Task: estimate the DFT-r2SCAN result for NaFeCr4Se8 (sodium iron chromium selenide) in F-43m.
Answer: average volume per atom 21.8 A^3/atom